Calculated properties

compound, system, method, remark, result
an isolated pair of neutral H and Ti atoms, "lowest electronic state found, head-on collision, by centre-of-mass energy", scalar-relativistic CCSD(T), not checked against measurements, closest-approach distance at 1000 eV 0.1412 Å; closest-approach distance at 3000 eV 0.0678 Å
an isolated pair of neutral Ne and Te atoms, "lowest electronic state found, head-on collision, by centre-of-mass energy", scalar-relativistic r2SCAN, not checked against measurements, closest-approach distance at 1000 eV 0.502 Å; closest-approach distance at 3000 eV 0.3332 Å
isolated system of one neutral bromine atom and one neutral niobium atom, "lowest state found, impact parameter b = 0, vs. E_cm", scalar-relativistic LDA, not checked against measurements, closest-approach distance at 1 eV 1.798 Å; closest-approach distance at 3 eV 1.736 Å; closest-approach distance at 10 eV 1.598 Å; closest-approach distance at 30 eV 1.401 Å; closest-approach distance at 100 eV 1.134 Å; closest-approach distance at 300 eV 0.877 Å
an isolated pair of neutral B and Co atoms, "lowest electronic state found, head-on collision, by centre-of-mass energy", scalar-relativistic LDA, not checked against measurements, closest-approach distance at 1 eV 1.155 Å; closest-approach distance at 3 eV 1.108 Å; closest-approach distance at 10 eV 1.001 Å; closest-approach distance at 30 eV 0.853 Å; closest-approach distance at 100 eV 0.669 Å; closest-approach distance at 300 eV 0.495 Å
an isolated pair of neutral Ti and Mo atoms, "lowest electronic state found, head-on collision, by centre-of-mass energy", scalar-relativistic r2SCAN, not checked against measurements, closest-approach distance at 300 eV 0.800 Å; closest-approach distance at 1000 eV 0.580 Å; closest-approach distance at 3000 eV 0.3991 Å
an isolated pair of neutral Co and Xe atoms, "lowest electronic state found, head-on collision, by centre-of-mass energy", scalar-relativistic LDA, not checked against measurements, closest-approach distance at 1000 eV 0.625 Å; closest-approach distance at 3000 eV 0.4502 Å
an isolated pair of neutral Ag and I atoms, "lowest electronic state found, head-on collision, by centre-of-mass energy", scalar-relativistic Hartree-Fock, not checked against measurements, closest-approach distance at 1 eV 2.076 Å; closest-approach distance at 3 eV 1.964 Å; closest-approach distance at 10 eV 1.757 Å; closest-approach distance at 30 eV 1.514 Å; closest-approach distance at 100 eV 1.237 Å; closest-approach distance at 300 eV 0.993 Å
an isolated pair of neutral Si and S atoms, "lowest electronic state found, head-on collision, by centre-of-mass energy", scalar-relativistic LDA, not checked against measurements, closest-approach distance at 1 eV 1.441 Å; closest-approach distance at 3 eV 1.404 Å; closest-approach distance at 10 eV 1.307 Å; closest-approach distance at 30 eV 1.142 Å; closest-approach distance at 100 eV 0.869 Å; closest-approach distance at 300 eV 0.622 Å
isolated system of one neutral aluminum atom and one neutral manganese atom, "lowest state found, impact parameter b = 0, vs. E_cm", scalar-relativistic LDA, not checked against measurements, closest-approach distance at 1000 eV 0.4341 Å; closest-approach distance at 3000 eV 0.2861 Å
isolated system of one neutral fluorine atom and one neutral hafnium atom, "lowest state found, impact parameter b = 0, vs. E_cm", scalar-relativistic MP2, not checked against measurements, closest-approach distance at 300 eV 0.688 Å; closest-approach distance at 1000 eV 0.4896 Å; closest-approach distance at 3000 eV 0.3352 Å
an isolated pair of neutral Ga and W atoms, "lowest electronic state found, head-on collision, by centre-of-mass energy", scalar-relativistic r2SCAN, not checked against measurements, closest-approach distance at 300 eV 0.881 Å; closest-approach distance at 1000 eV 0.660 Å; closest-approach distance at 3000 eV 0.485 Å
isolated system of one neutral magnesium atom and one neutral tin atom, "lowest state found, impact parameter b = 0, vs. E_cm", scalar-relativistic Hartree-Fock, not checked against measurements, closest-approach distance at 1 eV 2.192 Å; closest-approach distance at 3 eV 1.982 Å; closest-approach distance at 10 eV 1.655 Å; closest-approach distance at 30 eV 1.322 Å; closest-approach distance at 100 eV 1.015 Å; closest-approach distance at 300 eV 0.774 Å